DFT results

Calculations on trisilylamine adsorbed on fluorinated monoclinic ZrO2(-111), with 18.0 F per nm² (coverage 0.75 per nm², intact) with rev-vdW-DF2//r²SCAN+rVV10 (remark: not checked against measurements; the surface is metastable, as it has a lower form; a bond of the surface opens) yield a binding energy to the surface (negative if bound) of -0.56 eV. With ωB97X-D3(BJ), we obtain for the transition state for the gas-phase ligand-exchange reaction MoOCl4 + SiH(CH3)3 → MoH(O)Cl3 + SiCl(CH3)3 (singlet path) a magnitude of the imaginary vibrational frequency of 148 cm⁻¹, a Mo–Si bond length (additional bond between the reactants) of 3.21 Å, a bond order (Mayer) of the additional Mo···Si bonding interaction between the reactants of 0.21 and a net charge of the first reactant fragment from Hirshfeld population analysis of -0.12 e. With PBEsol on r²SCAN geometries, we obtain for one impact of a neutral 14.3 eV Xe atom on adsorbate-free Pt(111) (incident at 45° from the normal, on a line that passes 0.44 Å from Pt at the top and 1.89 Å from Pt at the top, slab at 0 K, at the moment of the greatest force on the projectile) (remark: not checked against measurements; one trajectory, not a mean) a relative potential energy (reference: substrate at rest, projectile far from the surface) of 6.24 eV. Calculations on a phosphorus dopant on a silicon site (P_Si) in orthorhombic platinum silicide (PtSi) (Pnma) with r2SCAN meta-GGA (remark: not checked against measurements; the crystal distorts easily, so it may depend on the cell) yield a formation energy relative to the most stable P site in the extreme Pt-rich limit, where a native defect has zero formation energy of 0.00 eV, a formation energy relative to the most stable P site in the extreme Si-rich limit, where a native defect has zero formation energy of 0.00 eV and an E_f − E_f,min for P sites at mid-range chemical potentials of 0.00 eV. With ωB97M-V/SMD//B3LYP-D4, we obtain for the first transition state for cleavage of the Ge–Sn bond in the GeSn cluster model GeH2(OH)-SnH3 by OH⁻ in aqueous solution (3 further explicit waters, etchant at 1 mol/L, direct path with no adduct; at this point: Ge-O forms, Ge-Sn breaks and H transfer) a WBI(Ge–Sn_leaving) of 0.86, a net atomic charge of the germanium centre from intrinsic atomic orbitals of 0.70 e, a partial charge on the leaving tin from intrinsic atomic orbital analysis of 0.39 e and a forming-bond Ge–O Wiberg index of 0.18. With HSE06 on r²SCAN geometries, we obtain for a Ga atom (bonded to 5 O; 2.51 Å from the defect) at an O vacancy holding two H (charge +2; as one H on metal and a hydroxyl; the missing O was bonded to 2 In and 1 Zn; nearest metals In at 2.0 Å, In at 2.3 Å, Zn at 2.7 Å, Ga at 3.4 Å and Ga at 3.6 Å) in amorphous InGaZnO4 (a-InGaZnO4) (remark: such values missed their lab check; a learned potential made the glass; the structure isn't a minimum in HSE06) a ⁷¹Ga quadrupolar coupling constant C_Q of 9.0 MHz. Calculations on gadolinium-doped tetragonal Hf0.5Zr0.5O2 (space group P42/nmc) with Gd on 6.25% of its cation sites and compensating vacancies on 1.56% of its O sites (clamped to the polar phase's (111) plane at +2% biaxial strain, in its own lowest orientation, one quasi-random Hf15Zr15Gd2O63 cell) with r2SCAN meta-GGA (remark: the same calculation in r2SCAN+rVV10 missed its lab check; the tetragonal cell is distorted, and is tetragonal only on average) yield a relative energy with respect to the ferroelectric Pca2_1 film of 6.6 meV per formula unit. Calculations on the hydrogen–vacancy complex (H_i–Va_O) in monoclinic hafnium oxide (P2_1/c) (charge -1, at a 4-fold site of O, C1 symmetry, local vibrational mode: the 2nd highest of 3) with r2SCAN meta-GGA yield a kinetic energy distribution (KED) fraction for the H atom in the defect of 0.94 and a normalized kinetic energy distribution (KED) weight in the mode for a neighboring O atom 2.22 Å away from the defect's H of 0.04. Calculations on an O atom (bonded to 1 In, 1 Ga and 1 Zn; to 1 In, 1 Ga and 2 Zn without the defect; 2.38 Å from the defect) at interstitial H (charge -1; as H on metal; nearest metals Ga at 1.5 Å, Ga at 1.9 Å, Ga at 3.1 Å, Ga at 3.6 Å and In at 3.8 Å) in amorphous In-Ga-Zn oxide (In:Ga:Zn = 2:3:1) with HSE06 on r²SCAN geometries (remark: such values missed their lab check; a learned potential made the glass; usually not the lowest form at this charge; includes a lasting rearrangement of the glass) yield a ¹⁷O quadrupole coupling constant (C_Q) of 6.22 MHz. Calculations on the gas-phase reaction Si(CH3)3(OCH3) + cyclo[NHSiH2NHSiH2] → Si(CH3)3(NHSiH2NHSiH2OCH3) (second reactant: a molecular model of a silazane ring of two Si; surface modeled: silicon nitride) with PW6B95-D3(BJ)//ωB97X-D3(BJ) (remark: not checked against measurements; a structure keeps a stray imaginary mode) yield a 298 K activation enthalpy for the singlet channel measured from the separated-reactant asymptote of 41.6 kJ mol⁻¹. With rev-vdW-DF2, we obtain for Al(acac)Cl adsorbed on Al-terminated θ-CuAl2(001) (acac: acetylacetonate) (remark: this method missed its lab check; the surface itself rearranges) a formation energy (reference states: Al(s), CH4(g), H2O(g), HCl(g), H2(g)) of 0.63 eV. With r²SCAN-D4/SMD//B3LYP-D4, we obtain for aqueous-phase Si–H bond breaking induced by HF2⁻ in the Si(SiH3)(SnH3)(OH)–H cluster representing SiGeSn (3 further explicit waters, etchant at 1 mol/L, direct path with no adduct) (remark: this method missed its lab check; the change with temperature is unreliable; a lower path may exist) a log₁₀(k_TST/s⁻¹) per bond (80 °C, [etchant] = 1 M) of -3.9. Calculations on the gas-phase reaction InEt2 → InEt + Et with a collision-limit estimate on ωB97M(2)//PBE0-D3(BJ) (remark: not checked against measurements) yield a maximum possible log10 k∞ at 200 °C, k∞ in s⁻¹ of 8.1, a maximum possible log10 k∞ at 300 °C, k∞ in s⁻¹ of 10.0 and a maximum possible log10 k∞ at 400 °C, k∞ in s⁻¹ of 11.3. Calculations on one H2 molecule in non-crystalline GeS2 (at one cell's bottleneck, centred 2.47 Å from the nearest atom of the undisturbed glass, closest contact H to S 2.48 Å, at the transition state) with r²SCAN+rVV10 (remark: a learned potential made the glass) yield an ω_harm of the guest (highest mode, fixed host) of 4330 cm⁻¹, a rigid-host harmonic frequency ω of guest mode 2 (in descending order of frequency) of 510 cm⁻¹, a 3rd highest harmonic eigenfrequency of the guest with the glass immobilised of 350 cm⁻¹, a 4th highest harmonic frequency of the guest (host atoms fixed) of 300 cm⁻¹ and a 5th highest harmonic frequency of the guest (host atoms fixed) of 210 cm⁻¹. Calculations on the gas-phase dissociative ionization e⁻ + MoO2Cl2(NHMe2) → MoO2Cl2 + HNMe2⁺ + 2 e⁻ with B2GP-PLYP-D3(BJ)//ωB97X-D3(BJ) (remark: not checked against measurements) yield a thermochemical onset at 0 K of 9.19 eV. With rev-vdW-DF2, we obtain for adsorbed SiH3OC(CH3)(CHC(CH3)(O)) on Rh(211) (remark: a lower, chelated state may have been missed) an adsorption-induced change in zero-point energy of -0.03 eV, a net Bader charge of the adsorbate of -0.32 e, an adsorption-induced work function change at a coverage of one adsorbate per 1.07 nm² of -0.84 eV and a highest unscaled harmonic adsorbate frequency ω_max of 3045 cm⁻¹. With r²SCAN+rVV10, we obtain for the reaction [C2H6N]* + HfCp2Me2 → Me* + [C2H6N]Hf(C5H5)2Me (HfCp2Me2 = bis(cyclopentadienyl)dimethylhafnium) at a full inhibitor layer of bis(dimethylamino)dimethylsilane (bound by SiMe2(NMe2)2 → SiC4H12N* + C2H6N*; 1.3 per nm²) on W(110) (clean surface) (1.48 nm² cell) a reacting Hf–N bond distance at the saddle point of 2.94 Å, a reacting Hf–C bond distance at the saddle point of 4.47 Å, a reacting C–W bond distance at the saddle point of 3.25 Å and a reacting N–W bond distance at the saddle point of 2.45 Å. Calculations on a C atom (bonded to H and 2 C, and to Mo of the surface; C-C 1.45 Å, C-surface Mo 2.20 Å; one of 3 alike) of intact adsorbed aniline on bare Mo(110) slab (coverage 0.89 per nm²) with RPBE ΔSCF on r²SCAN+rVV10 geometries (remark: not checked against measurements) yield a ΔBE(C 1s) vs. C bonded to H and 2 C in C6H5NH2(g) (heavy-neighbor distances 1.39 and 1.40 Å, adsorbate-free surface work function added) of -1.04 eV. Calculations on a neutral P atom interacting with a neutral Cd atom in vacuum (lowest electronic state found, relative to the separate atoms) with scalar-relativistic CCSD(T) (remark: not checked against measurements) yield an energy relative to the separated atoms at R = 0.25 Å of 7756.9 eV, an energy relative to the separated atoms at R = 0.3 Å of 5159.9 eV, an energy relative to the separated atoms at R = 0.35 Å of 3587.6 eV, an energy relative to the separated atoms at R = 0.4 Å of 2517.3 eV, an energy relative to the separated atoms at R = 0.45 Å of 1807.3 eV and an energy relative to the separated atoms at R = 0.5 Å of 1332.6 eV. Calculations on an In atom (neighbours O at 2.11, 2.14, 2.14, 2.16 and 2.43 Å; H at 1.89 Å; nearest metal In at 3.23 Å; 1.89 Å from the defect) at interstitial H (charge -1; as H on metal; nearest metals In at 1.9 Å, In at 1.9 Å, In at 2.6 Å, In at 2.6 Å and In at 3.8 Å) in amorphous In2O3 (a-In2O3) with r2SCAN meta-GGA (remark: such values missed their lab check, which had only other elements; a learned potential made the glass; usually not the lowest form at this charge) yield a quadrupole coupling constant C_Q of ¹¹⁵In of 201 MHz and a quadrupolar asymmetry parameter η_Q of 0.49. Calculations on platinum diffusion by exchange with a vacancy in cubic hafnium nitride (HfN) (Fm-3m) (on N's site, paired with a vacancy of N) with r2SCAN meta-GGA yield a platinum Bader net charge in the minimum-energy state of -1.93 e, a m_Pt, lowest-energy state of 0.0 μ_B, a relaxation volume Ω_rel of the lowest-energy state of 16.9 Å3 and a shortest Pt–Hf interatomic distance in the most stable configuration of 2.47 Å. Calculations on a 5-layer stack of MoS2 in AbA BcB CbC BcB AbA stacking (sites lettered from the bottom, anions in capitals) with optB86b-vdW (remark: not checked against measurements) yield a distance between neighboring atomic planes at the interface of layers 1 and 2 from the bottom of 3.038 Å, a distance between neighboring atomic planes at the interface of layers 2 and 3 from the bottom of 3.058 Å, a distance between neighboring atomic planes at the interface of layers 3 and 4 from the bottom of 3.058 Å and a distance between neighboring atomic planes at the interface of layers 4 and 5 from the bottom of 3.038 Å. With RPBE ΔSCF on r²SCAN+rVV10 geometries, we obtain for a C atom (bonded to 3 F and C; one of 2 alike) of intact adsorbed hexafluoroacetylacetone (enol) on clean (110)-oriented RuAl surface (coverage 1.00 per nm²) (remark: its lab check passed, but had no case like this) an E_B(C 1s) (E_F = 0, calibrated to one experimental line) of 291.29 eV. Calculations on Sc in place of Al paired with a vacancy of N at the 180° domain wall on (21-30) in wurtzite AlN (an IDB* with a kink every 2½ cells, whose step moves those kinks, charge +1, defect at (0.333, 0.667, 0) and (0.333, 0.667, -0.5) of the non-polar parent's cell, one defect per 82 Å² of wall) with PBEsol on r²SCAN+rVV10 geometries (remark: not checked against measurements) yield an E_b of the pristine domain wall (same wall area) of 0.940 eV. With scalar-relativistic r²SCAN, we obtain for a neutral Mg atom interacting with a neutral Co atom in vacuum (lowest electronic state found, the interaction energy over the bare nuclei's repulsion) (remark: not checked against measurements; r2SCAN's free Co atom has a configuration that isn't the lowest in CCSD(T)) a Coulomb screening factor for atoms 0.8 Å apart of 0.0241, a Coulomb screening factor for atoms 0.9 Å apart of 0.0165, a Coulomb screening factor for atoms 1 Å apart of 0.0112, a Coulomb screening factor for atoms 1.1 Å apart of 0.00768, a Coulomb screening factor for atoms 1.2 Å apart of 0.00538 and a Coulomb screening factor for atoms 1.3 Å apart of 0.00387. Calculations on the gas-phase dissociation HfCl3(NMe2) → HfCl3 + NMe2 with ωB97M-V//ωB97X-D3(BJ) (remark: not checked against measurements) yield a ΔE_diss(0 K) of 4.21 eV. With ωB97M-V//ωB97X-D3(BJ), we obtain for gaseous ZnCl (name: zinc monochloride) a Zn 4s weight in the excess-electron MO of the relaxed anion of 68 %, a Cl 3p weight in the excess-electron MO of the relaxed anion of 24 %, a fraction of the relaxed anion's excess-electron orbital outside the occupied free-atom shells of 7 % and an RMS radius of the excess-electron orbital in the relaxed anion of 2.1 Å. Calculations on the band of the bend of OH bonded to two Al (the highest in wavenumber of 6 such; one mode per cell) on a-Al2O3 surface at a coverage of 7.2 OH/nm² (1.1 nm² cell) with r²SCAN+rVV10 (remark: not checked against measurements; one small patch, and a learned potential made the glass) yield a surface-normal component of the infrared intensity per cell of 24 km/mol. Calculations on a Si atom (bonded to 4 O at 1.58 to 1.71 Å; 3.1 Å from the defect's centre; 0.4 Å into the amorphous SiO2 from the interface) at interstitial H (charge +1; 2.3 Å into the amorphous SiO2 from the interface) in a stack of amorphous HfO2 on amorphous SiO2 with HSE06 ΔSCF (remark: atoms' shifts narrowly missed their lab check; one small model of the interface; includes a wider rearrangement of the stack; atoms move off their sites; the frozen core made Si's shifts 12% too large in test molecules) yield a Si 2p BE shift vs. the same atom without the defect of 0.41 eV. Calculations on hcp Ru (P63/mmc) (r2SCAN structure) with PBEsol + Boltzmann transport with a constant mean free path (remark: not checked against measurements) yield a relative resistivity change in a transverse magnetic field (orbital effect, averaged over three axes, B times mean free path of 100 T nm) of 0.42 %, a relative resistivity change in a transverse magnetic field (orbital effect, averaged over three axes, B times mean free path of 1000 T nm) of 15 %, a three-axis-averaged longitudinal orbital magnetoresistance at Bλ = 100 T·nm of 0.092 % and a three-axis-averaged longitudinal orbital magnetoresistance at Bλ = 1000 T·nm of 2.8 %. With ωB97X-D3(BJ), we obtain for the gas-phase reaction Ru(C6H6)(chd) + Si(O)(OSiH3)3 → Ru(cyclo[CH2CHCHCHCHCH])(C6H6) + Si(OH)(OSiH3)3 (second reactant: a molecular model of a non-bridging oxygen, which is an Si-O radical; surface modeled: silica; chd: 1,3-cyclohexadiene) a S(products) − S(reactants) at 298 K and 1 bar of -2.9 J/(mol K) and a ΣZPE(products) − ΣZPE(reactants) of -5.2 kJ mol⁻¹. Calculations on the gas-phase oxidative addition WCp2 + HCl → WHCp2Cl with ωB97X-D3(BJ) yield a Hirshfeld charge of the tungsten atom in the product of 0.27 e.